Ga in place of one Sc atom in the top plane of the Sc-terminated ScSi(010) surface, axes c < a < b | BEEF-vdW on rescaled rev-vdW-DF2 geometries (remark: the same calculation in rev-vdW-DF2 missed its lab check on pure metals; run without spin, though it may be magnetic) | substitution energy of Ga for Sc (Ga referenced to gas-phase GaH₃ minus 3/2 H₂, Sc to solid Sc): 0.42 eV
diamond (carbon), Mg_C-Ge_C pair, charge -1, spin 1/2, about Cs symmetry, nucleus: Ge with 4 C at 1.86 to 2.01 Å and 1 Mg at 2.25 Å, part of the defect, 2.01 Å from the atom with the most spin | DD-PBE0 on HSE06 geometries | ⁷³Ge quadrupolar coupling constant: -39.1 MHz | atomic spin population (Voronoi partitioning): 0.015 electrons
diamond cubic silicon, point defect Ruᵢ, neutral, 2 unpaired electrons, 1e20 defects/cm³, 300 K, relaxation-time approximation | r2SCAN + T-matrix and Boltzmann transport (remark: this method missed its lab check; leaves out scattering by the defect's spin or reorientation) | frequency up to which the spectral thermal conductivity integrates to 50% of κ_lat: 1.5 THz | phonon mean free path ℓ at which the normalised accumulated κ is 50%: 910 nm
molybdenum phosphide (P6̄m2), point defect Ptᵢ | RPBE on r2SCAN geometries (remark: not checked against measurements) | dissolution energy of Pt, referenced to bulk Pt: 5.29 eV
Ru(0001) with 1 ML of H in fcc sites, F atom (in C4HF6; bonded to C; F-C 1.34 Å; one of 4 alike) of reacted hexafluorobutadiene (turned into C4HF6 (with H from the slab, on Ru)), coverage 0.99 per nm² | PBEsol ΔSCF on r2SCAN+rVV10 geometries (remark: not checked against measurements; other products may be lower) | core-level F 1s binding-energy shift (relative to F bonded to C in gaseous C4F6, a weighted mean over 6 such atoms, after adding the adsorbate-free surface's work function): -2.21 eV
α-cristobalite SiO₂(101) with single silanols (one OH per surface Si) at 4.9 per nm², reaction O-H* + Co(acac)2 → O-Co(acac)* + Hacac (first ligand exchange), 1.63 nm² cell | HSE06-D3(BJ)//r2SCAN+rVV10 (remark: r2SCAN+rVV10 missed its lab check on barriers) | ΔE‡ (from the adsorbed state): 0.40 eV | reverse barrier height with respect to the products in their adsorbed state: 0.01 eV | overall reaction barrier, maximum energy rise from any state to a subsequent state, including product desorption: 1.49 eV
wurtzite GaN with P on 2.08% of the anion sites, stress-free, Ga48PN47 cell, lowest unconstrained path found for polarization reversal in 48 formula units | r2SCAN+rVV10 (remark: not checked against measurements) | polarization reversal barrier: 117.0 meV per formula unit
Zn2SnO4 (P4122), Ti on Sn's site | HSE06 hybrid DFT (remark: this charge state isn't settled) | shortest Ti–O separation, defect charge +2: 1.87 Å | Ti off-site displacement, q = +2: 0.29 Å | shortest Ti–O separation, defect charge 0: 1.86 Å | Ti off-site displacement, q = 0: 0.10 Å
ruthenium aluminide (Pm3̄m), randomly distributed Ti_Al substitutional defects, 2.8 per 100 lattice sites, or 6% of the Al sites, atoms at rest, averaged over directions | LDA + Kubo-Greenwood on PBEsol geometries | residual electrical resistivity: 9.4 μΩ cm | residual resistivity per unit defect concentration: 3.3 μΩ cm per % of sites
amorphous mixed oxide of indium, gallium and zinc in the atomic proportions 1:1:2, Zn atom (bonded to 3 O; to 4 O without the defect; 2.27 Å from the defect) at an O vacancy (charge +2; the missing O was bonded to 1 Ga and 3 Zn; nearest metals Zn at 2.2 Å, Zn at 2.3 Å, Zn at 2.3 Å, Ga at 2.7 Å and Zn at 3.2 Å) | r2SCAN meta-GGA (remark: not checked against measurements; a learned potential made the glass; without the cell's charged background, about 0.2 eV higher per unit of positive charge; with the core hole its sign may differ) | Zn 1s XPS binding energy shift (initial-state approximation) referenced to the mean of all Zn sites in the defect-free film: 1.06 eV | initial-state Zn 1s core-level binding energy shift relative to the same atom in the defect-free structure: 0.96 eV
ZrB2 (P6/mmm), AlB2-type structure, in tension along [10-10], other stresses relaxed | r2SCAN meta-GGA | Young's modulus E in the linear elastic regime: 541 GPa
gas-phase reaction Cu(iPr-amd) + O → Cu(CH₃CH(CH₃)NC(CH₂)NCH(CH₃)CH₃) + OH, iPr-amd: N,N'-diisopropylacetamidinate | transition-state theory with Eckart tunneling on ωB97M-V//ωB97X-D3(BJ) (remark: not checked against measurements; in ωB97M-V at 300 °C it's limited by collisions, so only an upper bound; overstated, as the saddle lies below the reactants; the pair may be trapped as a complex) | log10 of the bimolecular rate constant in cm³/(molecule·s) at 100 °C (high-pressure limit): -9.2 | log10 of the bimolecular rate constant in cm³/(molecule·s) at 200 °C (high-pressure limit): -9.2 | log10 of the bimolecular rate constant in cm³/(molecule·s) at 300 °C (high-pressure limit): -9.1 | log10 of the bimolecular rate constant in cm³/(molecule·s) at 400 °C (high-pressure limit): -9.1
HZO (Pc), Hᵢ-Ta_Hf pair, net spin 0 μB at charge -2 and 1 μB at charge -3 | DD-r2SCAN (remark: the host also self-traps holes; such values missed their lab check) | FWHM at 0 K of the luminescence from hole capture by a centre of charge -3: 0.48 eV
4H-silicon carbide, Al_Si-Al_Si pair, 4H polytype, charge 0, spin 1, on the quasi-cubic site of Si and the quasi-cubic site of Si, about Cs symmetry, nucleus: Si with 4 C at 1.83 to 1.90 Å, 1.83 Å from the atom with the most spin | r2SCAN on HSE06 geometries (remark: the ground state is unsure; probably depends on the cell's size; the isotropic part lacks core polarization) | ²⁹Si isotropic hyperfine coupling constant: 12.5 MHz | axial component b of the ²⁹Si hyperfine tensor (A∥ = a + 2b): -0.13 MHz
InGaZnO₄ in the R3m structure with 11.1% B occupancy of the Zn positions (dopant density 1.4×10²¹ cm⁻³), crystal with Ga and Zn in separate layers, periodic array of neutral dopants, at the undoped r2SCAN lattice, site symmetry m, no spin-orbit coupling | HSE06 on r2SCAN geometries (remark: this method missed its lab check; another form is close in energy, and other methods may prefer it) | EF − EV: 4.187 eV | doping-induced increase in optical bandgap: 1.205 eV | m*e,opt: 0.453 m_0 | bare free-carrier plasmon energy: 2.04 eV
α-aluminum oxide (R3̄c), La_Al-C_Al pair, charge 0, spin 1/2, about C1 symmetry, nucleus: C with 3 O at 1.34 to 1.42 Å, part of the defect and with the most spin | r2SCAN on HSE06 geometries (remark: in a test radical the isotropic part was over 25% off the all-electron value) | carbon-13 contact hyperfine coupling: 729 MHz | b(¹³C) (where A∥ = a + 2b): 76.1 MHz
the reactant complex of the gas-phase abstraction AlH(CH3)2 + F → Al(CH3)2 + HF, doublet | PW6B95-D3(BJ)//ωB97X-D3(BJ) (remark: not checked against measurements) | enthalpy at 298 K with respect to the infinitely separated reactants: -350.0 kJ/mol
gaseous S(NEt2)2, name: bis(diethylamido)sulfur | binary-encounter-Bethe (BEB) theory on Hartree-Fock orbitals with an ωB97M-V threshold (remark: not checked against measurements) | total electron impact ionisation cross-section at 10 eV: 0.491 Å² | total electron impact ionisation cross-section at 12 eV: 1.41 Å² | total electron impact ionisation cross-section at 15 eV: 3.63 Å² | total electron impact ionisation cross-section at 20 eV: 9.70 Å² | total electron impact ionisation cross-section at 30 eV: 19.1 Å² | total electron impact ionisation cross-section at 50 eV: 27.2 Å²
o-hafnia (Pca2₁), Sc_Hf-C_O pair, charge 0, spin 1/2, on the O site with 3 Hf at a mean 2.10 Å, about C1 symmetry, nucleus: O with 2 Hf at 2.00 to 2.05 Å and 1 Sc at 2.31 Å, 2.86 Å from the atom with the most spin | HSE06 hybrid DFT (remark: this charge is never the stable one; the electron may be partly the host's own) | spin-up minus spin-down p occupation in the atom's PAW sphere: 0.018 electrons
bare Ir(111), C atom (in C2H6Al; bonded to 3 H and Al, and to Ir of the surface) of the adsorbed product of the step AlHMe2 → AlMe2* + H*, coverage 0.98 per nm² | r2SCAN ΔSCF on r2SCAN+rVV10 geometries (remark: its lab check passed, but had no case like this; the product may have lower forms) | binding energy of the C 1s photoemission line (zero at the Fermi level, calibrated using one measured line): 283.59 eV
amorphous mixed oxide of indium, gallium and zinc in the atomic proportions 1:3:6, O atom (bonded to 1 In, 1 Ga and 1 Zn; 3.11 Å from the defect) at an O vacancy holding two H (charge 0; as two H on metals; the missing O was bonded to 4 Zn; nearest metals Zn at 1.8 Å, Zn at 2.1 Å, Zn at 2.4 Å, Zn at 2.8 Å and Ga at 3.4 Å) | r2SCAN meta-GGA (remark: such values missed their lab check; a learned potential made the glass) | nuclear quadrupole coupling constant C_Q of ¹⁷O: 3.42 MHz | quadrupolar asymmetry parameter ηQ: 0.27
regular Si-Si bond decorated with 2 Cl near the Si(001)/nitrided SiO₂ interface, 1.2 Å into the Si from interface 1 | TASK (remark: one site in one model; shallow levels aren't counted; the passivant doesn't stay bonded at the defect; the defect moves or rebonds away from this site) | equilibrium charge state at EF = E_VBM of Si: 0.00 e | defect charge state with the Fermi level at the Si conduction band edge: -2 e
interstitial O in amorphous In-Ga-Zn oxide (In:Ga:Zn = 5:1:3), mean over sites | HISS (remark: a learned potential made the glass; not checked against measurements; it may sooner change its charge at most sites; a lower hop is often missed) | lowest single-hop barrier (charge -2, the spare oxide ion moves on): 1.09 eV | lowest single-hop barrier (charge 0, the O-O bond passes to another pair of O): 1.76 eV
dangling bond of Si3≡Si• type near the Si(001)/HfO₂ interface, 0.6 Å into the Si from interface 1, the upper (001) face of Si against HfO2, total charge 0, reaction: Si• + NH3 → Si-NH2 + H | HSE06 hybrid DFT (remark: one path at one site in one model; the bonds that change differ from those named; the released atom ends up bonded, not free; the products have a lower arrangement; not checked against measurements) | relative energy of the final state (zero: separated neutral dangling bond and NH₃ gas molecule): 0.89 eV
amorphous mixed oxide of indium, gallium and zinc in the atomic proportions 2:1:2, O atom (bonded to 1 In, 1 Ga and 1 Zn; to 2 Ga and 1 Zn without the defect; 2.23 Å from the defect) at interstitial H (charge -1; as H on metal; nearest metals Ga at 1.6 Å, Ga at 1.9 Å, Zn at 3.1 Å, In at 3.1 Å and Ga at 3.4 Å) | LAK on r2SCAN geometries (remark: such values missed their lab check; a learned potential made the glass; usually not the lowest form at this charge; includes a lasting rearrangement of the glass) | nuclear quadrupole coupling constant C_Q of ¹⁷O: 5.02 MHz
Ga-Zn-O in the amorphous phase (Ga:Zn at. ratio 1:5), Zn atom (bonded to 4 O; 3.88 Å from the defect) at an O vacancy (charge +2; the missing O was bonded to 4 Zn; nearest metals Zn at 2.3 Å, Zn at 2.4 Å, Zn at 2.6 Å, Zn at 3.3 Å and Zn at 3.4 Å) | r2SCAN meta-GGA (remark: such values missed their lab check; a learned potential made the glass) | ⁶⁷Zn NMR quadrupolar coupling parameter C_Q: -22.9 MHz | quadrupolar asymmetry parameter ηQ: 0.82
F-43m AlSb containing 5.4×10²⁰ cm⁻³ of Be_Al defects (3.12% of Al sites), periodic array of neutral dopants, at the undoped r2SCAN+rVV10 lattice, no spin-orbit coupling | TASK on r2SCAN geometries (remark: not checked against measurements) | hole Fermi energy Ev − EF of the undoped host at equal hole density in the rigid-band approximation: 0.181 eV | DOS(EF) of the pristine host under equivalent rigid-band hole doping: 4.5e+21 per eV per cm³
monolayer of NbOI₂-structured NbOClBr with its Cl above and its Br below, relaxed from a polar start | r2SCAN+rVV10 (remark: not checked against measurements) | out-of-plane distance Δz between the two surface atomic planes: 4.05 Å | 2D in-plane polarisation: 137 pC/m | ΔV (vacuum above minus vacuum below): -0.440 V | Z_eff per metal atom over its polar displacement: 9.8 e
reaction SiH3Cl* → SiH2Cl* + H* on Si-terminated MnP-type RhSi(011) (axes b < a < c) precovered with 4.4 PF3 per nm², 1.58 nm² cell | harmonic transition-state theory on optB88-vdW//rev-vdW-DF2 (remark: the same calculation in rev-vdW-DF2 missed its lab check on clean surfaces' barriers; any barrier to entering the layer is left out) | base-10 logarithm of the reaction probability per incident gas molecule at 300 °C, if not blocked by the layer: -3.2
the aqueous cleavage of the Ga-O bond of Ga(OH)2(H2O)-OSi(OH)3 (a cluster model of a silicate of Ga) by F⁻, 3 further explicit waters, etchant at 1 mol/L, a path on which the metal first binds the new group | ωB97M-V/C-PCM//B3LYP-D4 (remark: this method missed its lab check; includes the metal's uptake of water; the metal may hold too few waters; forms with a further bridge, which can be much lower, were left out) | ΔG of the reactant complex vs. separated reactants (25 °C): -27.9 kJ/mol | Gibbs free energy change from the separated reactants to the bond-intact intermediate bearing a new non-water ligand on the metal center at 25 °C: -50.0 kJ/mol | relative Gibbs energy of TS2 at 25 °C (Ga-O cleavage and 2 H transfers, separated reactants set to zero): 3.7 kJ/mol
H-covered AlN(0001) surface, neutral As atom on N's site, H on three top atoms in four, 1.00 nm² cell | r2SCAN+rVV10 (remark: includes a rearrangement of the surface; its k-points omit Γ, so the gap may be too wide) | slab HOMO w.r.t. the vacuum level, As in the second atomic plane: -7.60 eV | lowest unoccupied level of the slab with As in the second atomic layer, relative to vacuum: -4.58 eV | highest occupied level of the slab (with As in the fourth atomic layer, relative to vacuum): -8.00 eV | lowest unoccupied level of the slab (with As in the fourth atomic layer, relative to vacuum): -4.37 eV
ZnF₂(110) surface, top Zn atom (originally bonded to 5 F) carrying 2 N2H4, 1.65 nm² cell | r2SCAN+rVV10 (remark: a state may be metastable) | QTAIM charge of the Zn atom: 1.45 e | sum of the Bader charges of the ligands: 0.33 e | outward displacement of the Zn atom: 0.67 Å | smallest bond length linking the zinc atom to the surface: 2.00 Å | remaining back-bond count of the Zn atom to the surface: 4